Simulation summary

gas-phase reaction Mg(iBu)2 → Mg(iBu) + iBu
functional: PBE0-D3(BJ)
R(Mg-C_LG) in the reactant, LG = leaving group: 2.110 Å
Σ(Wiberg-Mayer bond orders) to the leaving ligand: 0.48
relaxed force constant (1/compliance constant) of the scissile bond: 146 N/m
atoms-in-molecules (AIM) charge on the leaving ligand in the reactant: -0.77 e
vertical electronic dissociation energy (unrelaxed fragments): 277 kJ/mol